Computed values

ZrTiSe4 (P2/m), Ta substituting for Ti, 1 in 4 / rVV10 / density of states within about 0.4 eV of the Fermi level: 0.387 states/eV per atom
PdCuIn4 (I422, tetragonal) / r2SCAN+SOC / density of states within about 0.4 eV of the Fermi level: 0.372 states/eV per atom